First-principles data

MoCo (Pnma) / MACE-MPA-0 (machine-learned potential) / average volume per atom: 12.9 Å³/atom